DFT results

DFT (r2SCAN) run on Mg5Zn intermetallic [R32, #155], (10-10) surface, 4.6 Å film finished: surface energy = 0.84 J/m²
DFT (PBEsol) run on lanthanum chromium selenide (LaCrSe3) [Pnma, #62], (010) surface, 3.9 Å film finished: surface energy = 0.59 J/m²
hybrid DFT (HSE06) run on cesium indium bromide (CsInBr3) [Fm-3m, #225], (110) surface, 16.1 Å film finished: surface energy = 0.09 J/m²
PET-OMAD-S (machine-learned potential) run on Ag2HgSI2 [Cmc21, #36], (100) surface, 20.3 Å film finished: surface energy = 0.14 J/m²
DFT (r2SCAN) run on Mg2Zr2Ti intermetallic [I4/mmm, #139], (110) surface, 4.3 Å film finished: surface energy = 1.35 J/m²
N12 run on ordered Rb0.8K0.2I [I4/mmm, #139], (100) surface, 10.2 Å film (remark: doubtful: it includes the strain energy of another functional's geometry) finished: surface energy = 0.12 J/m²
rev-vdW-DF2 run on Au3In2Sn intermetallic [P21/m, #11], (010) surface, 7.7 Å film (remark: doubtful: it includes the strain energy of another functional's geometry) finished: surface energy = 0.71 J/m²
DFT-LDA run on rubidium silver sulfide (RbAgS3) [C2/c, #15], (001) surface, 7.0 Å film (remark: doubtful: it includes the strain energy of another functional's geometry) finished: surface energy = 0.22 J/m²
r2SCAN+D3(BJ) run on Y3Pd2 intermetallic [P4/mbm, #127], (100) surface, 3.8 Å film finished: surface energy = 1.46 J/m²
BEEF-vdW run on potassium sodium palladium selenide (KNaPdSe2) [Cmc21, #36], (110) surface, 14.3 Å film (remark: doubtful: it includes the strain energy of another functional's geometry) finished: surface energy = 0.74 J/m²
TM run on SrPtTeO6 [P312, #149], (11-20) surface, 7.9 Å film (remark: doubtful: it includes the strain energy of another functional's geometry) finished: surface energy = 1.63 J/m²
HISS run on YNi4GaAl2 intermetallic [R-3m, #166], (11-20) surface, 10.0 Å film (remark: doubtful: it includes the strain energy of another functional's geometry) finished: surface energy = 1.72 J/m²